zinc-blende BP in F-43m
functional: HSE06
energy of formation: -0.5 eV/atom
experiment: formation enthalpy -115.5 kJ/mol (cubic, 298 K)

TaNb<sub>3</sub>N<sub>4</sub> in P-6m2, no. 187
functional: r²SCAN
energy of formation: -1.3 eV/atom

LiBiSe<sub>2</sub> in P4<sub>1</sub>2<sub>1</sub>2, no. 92
functional: r2SCAN+rVV10
energy of formation: -0.8 eV/atom

Dy<sub>2</sub>MoO<sub>6</sub> in C2/c, no. 15
functional: r2SCAN+U
energy of formation: -3.2 eV/atom

K3SrO in Cmcm
functional: r²SCAN
energy of formation: -1.1 eV/atom

MgBeSiO4 in Pnma, no spin
functional: r²SCAN
energy of formation: -2.9 eV/atom

Li<sub>4</sub>CuZnGe<sub>2</sub> in P-4m2, no. 115
functional: r2SCAN+rVV10
energy of formation: -0.4 eV/atom

Ag<sub>2</sub>Mg<sub>2</sub>Fe(PO<sub>4</sub>)<sub>3</sub> in C2/c, no. 15
functional: r2SCAN+U
energy of formation: -2.3 eV/atom

AlRhO<sub>3</sub> in R3m, no. 160
functional: r²SCAN
energy of formation: -2.1 eV/atom

Na<sub>3</sub>LaN in P4/nmm, no. 129
functional: r²SCAN
energy of formation: -0.6 eV/atom

Be4GeO6 in P3
functional: HSE06
energy of formation: -2.5 eV/atom

Pb<sub>4</sub>Zr<sub>3</sub>TiO<sub>12</sub> in R3m, no. 160
functional: HSE06
energy of formation: -2.5 eV/atom